Simulation summary

With r²SCAN+SOC + Boltzmann transport with a constant mean free path, we obtain for δ-SnAu (cell and coordinates from the r²SCAN meta-GGA) (remark: the same calculation in r2SCAN missed its lab check) an ordinary low-field Hall coefficient R_H for B ∥ a at 295 K (negative for electrons) of -1.20 ×10⁻¹⁰ m³/C, a normal Hall coefficient at 295 K in a weak magnetic field parallel to c (negative for n-type conduction) of -2.25 ×10⁻¹⁰ m³/C and a direction-averaged ordinary low-field Hall coefficient R_H at 295 K (negative for electrons) of -1.55 ×10⁻¹⁰ m³/C.
Calculations on an In atom (bonded to 5 O and 1 H; to 6 O without the defect; 2.18 Å from the defect) at an O vacancy holding two H (charge +2; as one H on metal and a hydroxyl; the missing O was bonded to 3 In and 1 Zn; nearest metals In at 2.0 Å, In at 2.3 Å, In at 2.4 Å, Zn at 2.4 Å and Zn at 3.0 Å) in amorphous-phase InGaZnO4 with HSE06 on r²SCAN geometries (remark: such values missed their lab check, which had only other elements; a learned potential made the glass) yield a quadrupole coupling constant C_Q of ¹¹⁵In of 213 MHz.
Calculations on the reaction HF(g) → HF(surface, split or whole) on fluorinated monoclinic ZrO2(001), with 7.5 bridging F per nm², after adsorbing 3.7 HF per nm² (1.07 nm² cell) with r²SCAN+rVV10 (remark: not checked against measurements) yield an average reaction energy from zero to this coverage of -1.58 eV and a mean reaction energy between 1.9 nm⁻² and this coverage of -1.54 eV.
Calculations on the gas-phase reaction CH3CH2OH + Si(NH2)4 → NH3 + Si(NH2)3(OCH2CH3) (second reactant: a molecular model of an amino group; surface modeled: silicon nitride) with ωB97M-V//ωB97X-D3(BJ) yield an Eckart transmission coefficient for the highest-energy transition state at 100 °C of 1.9, an Eckart transmission coefficient for the highest-energy transition state at 200 °C of 1.5, an Eckart transmission coefficient for the highest-energy transition state at 300 °C of 1.3 and an Eckart transmission coefficient for the highest-energy transition state at 400 °C of 1.2.
With hybrid DFT (HSE06), we obtain for a complex of a silicon vacancy and the hydrogen interstitial in Si (elemental silicon) (energetically preferred configuration in each charge state) (remark: the spin is unsure) a (0/-1) charge transition level above the VBM at -1.5% hydrostatic volume change of 0.816 eV, a (0/-1) charge transition level above the VBM at +1.5% hydrostatic volume change of 0.782 eV, a defect level (0/-1) above E_v with +2% biaxial strain in the (001) plane, in the energetically preferred orientation of 0.697 eV, an ε(0/-1) − E_VBM for the lowest-energy orientation under [110] uniaxial stress at -1% strain of 0.861 eV and an ε(0/-1) − E_VBM for the lowest-energy orientation under [110] uniaxial stress at +1% strain of 0.770 eV.
With rev-vdW-DF2, we obtain for an ordered monolayer of the carboxylic acid C9H18O2 (R-COOH → RCOO* + ½ H2, R = octyl) on unmodified silver (111) (grafting density 3.97 molecules/nm², 2 per simulation cell) (remark: not checked against measurements) a reaction energy per molecule relative to the uncoated surface and gas-phase molecules (negative = favorable) of -0.83 eV, a ΔE_rxn per unit area (vs uncoated surface + gas, negative if exothermic) of -3.3 eV/nm² and a work function Φ of the uncoated substrate of 4.80 eV.
With r²SCAN+rVV10//PBE0-D3(BJ), we obtain for the gas-phase reaction SiBr2I2 → SiBrI2 + Br (remark: not checked against measurements) a molar reaction enthalpy at 298 K of 341.8 kJ/mol.
Calculations on the second transition state in the aqueous cleavage of the Sn-N bond of Sn(OH)3-NHSn(OH)3 (a cluster model of the oxidised surface of a nitride of Sn) by HF with H3O⁺ (3 further explicit waters, etchant at 1 mol/L, its parts already together, a path on which the metal first binds the new group; at this point: Sn-N breaks) with ωB97M-V/SMD//B3LYP-D4 yield a Wiberg bond order between the central Sn and the leaving N of 0.06, a q_IAO(central Sn) of 2.02 e and an IAO atomic charge on the departing N atom of -0.98 e.
Calculations on P on Si's site in beta-Si3N4 (P63/m) (net spin 1 μB at charge 0 and 0 μB at charge -1, in a metastable form at charge 0) with HISS (remark: one charge is never the lowest (negative U); it has rearranged away from the named sites) yield an offset ΔQ of the potential energy curve minima for charge states 0 and -1 of 8.22 amu^½ Å and a largest atomic displacement between the 0 and -1 charge states of 1.36 Å.
Calculations on the gas-phase ligand exchange Mo(CH2CHCH2)Cp(CO)2 + Si2H6 → MoHCp(CO)2 + CH2CHCH2SiH2SiH3 with transition-state theory with Eckart tunneling on r²SCAN-D4//ωB97X-D3(BJ) (remark: not checked against measurements) yield a log₁₀ of the second-order rate constant (cm³ molecule⁻¹ s⁻¹) in the infinite-pressure limit at 100 °C of -37.3, a log₁₀ of the second-order rate constant (cm³ molecule⁻¹ s⁻¹) in the infinite-pressure limit at 200 °C of -32.6, a log₁₀ of the second-order rate constant (cm³ molecule⁻¹ s⁻¹) in the infinite-pressure limit at 300 °C of -29.5 and a log₁₀ of the second-order rate constant (cm³ molecule⁻¹ s⁻¹) in the infinite-pressure limit at 400 °C of -27.3.
With rev-vdW-DF2, we obtain for cyclo[CCCHCHCHCH]* + O* → cyclo[CCCCHCHCH]* + OH* on Ir(211) (remark: the barrier may be too low, as DFT didn't follow the whole path) a C-H bond length in the transition state (breaking bond) of 1.61 Å, a H-O separation at the saddle point for the nascent bond of 1.08 Å, a modulus of the imaginary harmonic frequency of the transition structure on a rigid slab of 344 1/cm, a net Bader charge of the adsorbate at the transition state of -0.92 e and a zero-point energy correction to the forward activation energy of -0.13 eV.
With DD-r²SCAN, we obtain for Ca on Al's site in alpha-Al2O3 (R-3c) (in its lowest form at each charge) (remark: not checked against measurements) a relaxation volume at charge -1, Fermi level at the top of the valence band of 12.5 Å³, an Ω_rel for q = -1 with E_F at the conduction-band minimum of 4.5 Å³, a formation energy shift per percent of tensile biaxial (001) strain, q = -1, at E_F = E_V of -505 meV/% and a rate of change of formation energy with axial tensile strain, stress applied along [100] only, charge -1, electron chemical potential at the valence band maximum of -178 meV/%.